Simulation summary

reaction Ru(cymene)(tmm)* → Ru(cyclo[C(C(CH3)2)CHCHC(CH3)CHCH])(tmm)* + H* on Ru(0001) precovered with 7.5 CO per nm², 1.59 nm² cell, cymene: p-cymene, tmm: trimethylenemethane by harmonic transition-state theory on rev-vdW-DF2 (remark: this method missed its lab check on clean surfaces' barriers; the barrier may be far too high, as the path may not begin at the reactant's lowest pose; any barrier to entering the layer is left out; may be too fast, as any rise to the separated fragments isn't counted) -> log10 of the reactive sticking probability at 300 °C, assuming no blocking by the layer 0.0